Computed values

Formula & Space group & Functional & Result \\
\hline
rhombohedral ordered Cs$_{1.5}$Rb$_{0.5}$O & R$\bar{3}$m & r2SCAN+rVV10 & atomic volume 31.1 Å3/atom \\
trigonal Ti$_{4}$CCl$_{4}$ & P$\bar{3}$m1 & optB86b-vdW & atomic volume 16.9 Å3/atom \\
RbBr2 & I4/mmm & r2SCAN+rVV10 & computed E$_{g}$^dir 2.11 eV \\
monoclinic Y$_{3}$CI$_{3}$ & P2$_{1}$/m & r2SCAN+rVV10 & net magnetic moment μ 0.00 μB per atom \\